Calculations on monoclinic As2 La6 P3 Sb1 (C2/m) with r²SCAN+rVV10 yield a phosphorus 3p density of states at the Fermi energy per eV per phosphorus atom of 0.027.

With r²SCAN+rVV10 shifted to the HSE06 gap, we obtain for monoclinic Ga1 I4 K1 Na2 (P2/m) a refractive index for 589 nm light polarised at an angle of 6° to the a-axis of 2.08, a refractive index along the b axis at 589 nm of 2.09 and a refractive index (589 nm, nearly ⊥ ab plane) of 2.12.

With r²SCAN, we obtain for La4IrPt (C2/c) an electronic DOS at the Fermi energy of 1.00 per eV per atom.

Calculations on tetragonal Ga4 Ta1 Zn2 (I4/mmm) with r²SCAN yield an E_f of -0.11 eV per atom.

Calculations on monoclinic I6 In2 K1 Tl3 (C2/m) with r²SCAN+rVV10 yield an electron effective mass mn* (density of states) of 0.61 m_0, an effective density of states for electrons at room temperature of 1.2e+19 per cm³, an energy separation between the two lowest conduction bands of 0.52 eV, a hole effective mass of 0.56 m_0, a hole density-of-states effective mass of 0.74 m_0 and a VB effective density of states at room temperature of 1.6e+19 per cm³.

With r²SCAN, we obtain for Hf6IrIn2 (P-62m) a B0 of 123 GPa.

With r²SCAN+rVV10, we obtain for rhombohedral Hf1 K4 Pu3 Te8 (R3̄m) an avg. Bader vol. (K) of 22.4 Å^3, an avg. Bader vol. (Pu) of 23.9 Å^3, an avg. Bader vol. (Hf) of 15.8 Å^3 and an avg. Bader vol. (Te) of 48.7 Å^3.

With r²SCAN, we obtain for tetragonal Ba1 In2 Pt1 Rh1 (P4/nmm) a volume-normalized absorption cross section of a small nanosphere in water (400–700 nm) of 24 μm²/μm³ and a volume-normalized absorption cross section of a small nanosphere in water (700–1350 nm) of 5.4 μm²/μm³.

With r²SCAN, we obtain for tetragonal Ba1 Pd4 Sn4 (I4/m) a first-neighbor distance r(Pd–Sn) of 2.64 Å and a first-neighbor distance r(Ba–Pd) of 3.43 Å.

With r²SCAN, we obtain for orthorhombic B1 Be1 Mo1 W1 (Amm2) an E_f of -0.42 eV per atom.

Calculations on cubic Ca3 I3 P1 (I4₁32) with r²SCAN+rVV10 yield a principal EFG component Vzz at the Ca site of -1.25 ×10²¹ V/m², an asymmetry parameter of the electric field gradient at Ca of 0.90, an unsigned quadrupole coupling constant (QCC) of Ca of 1.23 MHz, a maximum calcium nuclear quadrupole resonance (NQR) frequency of 0.241 MHz, a principal EFG component Vzz at the P site of -0.056 ×10²¹ V/m² and an asymmetry parameter of the electric field gradient at P of 0.00.

Calculations on tetragonal Mn2 Pd1 Ti3 (P4/mmm) with r²SCAN yield a ⟨q_Bader⟩(Ti) of 1.22 e, a ⟨q_Bader⟩(Mn) of -1.20 e and a ⟨q_Bader⟩(Pd) of -1.27 e.